First-principles data

amorphous In-Zn oxide (In:Zn = 1:2), O atom (of those within 4 Å) whose 1s level changes most at an O vacancy (charge +2) by LAK with a full core hole on r2SCAN geometries (remark: such values missed their lab check; a learned potential made the glass; some sites aren't minima in HSE06; some sites include a lasting rearrangement of the glass) => 31-site average of the O K-edge NEXAFS centroid shift with respect to the same atom in the defect-free cell -0.18 eV, minimum signed shift among 31 sites of the O K-edge NEXAFS centroid from that of the same atom in the defect-free cell -0.70 eV, ΔE_centroid (O K-edge XAS, same atom with defect minus without, max over 31 sites) 0.15 eV, 1σ spread in the O K-edge centroid shift across 31 sites 0.21 eV, shift of the intensity-weighted mean energy of the oxygen K-edge absorption from the same atom's defect-free value, averaged across the 3 sites where the absorber is bound to 2 In and 1 Zn 0.00 eV, shift of the intensity-weighted mean energy of the oxygen K-edge absorption from the same atom's defect-free value, averaged across the 8 sites where the absorber is bound to 2 In and 2 Zn -0.16 eV
a-HfO2/a-InGaZn4O7 stack, added Si atom (bonded to 4 O at 1.61 to 1.70 Å; 2.3 Å into the amorphous InGaZn4O7 from the interface) at Si on Zn's site with added H (charge +3; 3.7 Å into the amorphous InGaZn4O7 from the interface) in a stack by r2SCAN ΔSCF on HSE06 geometries (remark: atoms' shifts narrowly missed their lab check; one small model of the interface; includes a wider rearrangement of the stack) => Si 2p core-level binding energy referenced to the a-InGaZn4O7 VBM (calibrated against one experimental line) 101.43 eV
aqueous oxidation of the Si-B bond of SiH2(OH)-BH3⁻ (a cluster model of boron-doped silicon) by peracetic acid with HF, one-step oxidation mechanism, with 3 additional explicit waters, etchant as a preformed complex at 1 M by LC-ωPBE-D3(BJ)/SMD//B3LYP-D4 (remark: this method missed its lab check; the change with temperature is unreliable; another of the molecules may react from a side branch more easily) => log10 of the per-bond transition state theory rate in s⁻¹ at 80 °C with 1 M preformed etchant complex -6.4
substitutionally Si-doped MgZnO2 (Pmc21), Si_Zn on 3.12% of the Zn sites, 6.6×10²⁰ cm⁻³, ordered alloy, neutral dopants in a periodic supercell, undoped r2SCAN lattice parameters, without SOC by TASK on r2SCAN geometries (remark: not checked against measurements) => rms electron–defect scattering matrix element of the dopant multiplied by supercell volume Ω, for q = 0.56 Å⁻¹ at 0.78 eV from the conduction band edge 130 eV Å³